Simulation summary

Crystal & Symmetry & Method & Remark & Energy relative to the C2 ordering with 33% unlike pairs [meV atom⁻¹] \\
\hline
TeSe$_{5}$ & P1, no. 1 & MS2 & doubtful: it includes the strain energy of another functional's geometry & -5.529 \\